At the r²SCAN level, Ag solute at the Σ9(221)[1-10] STGB in fcc Cu (substituting on the most open Cu site, one solute atom per 0.77 nm²) (remark: this method missed its lab check) shows an E_seg relative to a substitutional site in bulk Cu (negative if bound) of -0.24 eV.